Computed values

SnScO₂ in No. 166 by HISS+SOC → calculated Eg 0.0 eV
Pt₃NiCo₂Fe₂ in No. 69 by PET-OMat-S (machine-learned potential) → Voigt–Reuss–Hill shear modulus 99.90 GPa, Hill-averaged Young's modulus 249.4 GPa, maximum phonon frequency at Γ (simulation cell) 252.0 cm⁻¹, formation energy referenced to the P4/mmm phases of FeCoNi₂ and FeCoPt₂ 1.020 meV per atom, ν (Hill average) 0.248, longitudinal acoustic velocity (polycrystalline average) 4.647 km/s
ZnBa₂F₆ in No. 164 by r²SCAN+D3(BJ)-ATM → enthalpy of formation -3.7 eV/atom
YCa₃ in No. 221 by WC → volume per atom 37 Å3/atom